crystal & symmetry & case & method & remark & result \\
\hline
atomic silicon adsorbed as a layer on Rh(111) & - & 1.01 nm² cell & rev-vdW-DF2 & - & average formation energy per adsorbed species at 13.9 per square nanometre, relative to SiH4 and H2 in the gas phase -1.07 eV; average formation energy per adsorbed species at 15.9 per square nanometre, relative to SiH4 and H2 in the gas phase -0.95 eV \\
cubic Cu & #225 & Ru_Cu + B_i defect complex, 108-site supercell & RPBE on rescaled r2SCAN geometries & not checked against measurements; the lone B has another site of nearly the same energy & Eb of the most stable configuration found (Eb > 0 for attraction) 0.907 eV \\
non-crystalline InGaZnO4 carrying 6.9 OH per nm² of surface & - & N atom (in a molecule with no bond to the surface; bonded to H and 2 Si; accepting an H bond from O, donating an H bond to O) of intact adsorbed SiMe3(NHSiMe3), coverage 0.86 per nm² & HSE06 ΔSCF on r2SCAN+rVV10 geometries & not checked against measurements; one small patch, and a learned potential made the glass; the surface is metastable, as it has a lower form & core-level N 1s binding-energy shift (relative to N bonded to H and 2 Si in gaseous SiMe3(NHSiMe3)) -0.50 eV \\
C2H4/(2×1)-O/Mo(110) with half a monolayer of threefold-site O & - & coverage 0.89 per nm², intact & rev-vdW-DF2 & not checked against measurements; a bond of the surface opens & energy of adsorption, negative when adsorption is favorable -1.17 eV \\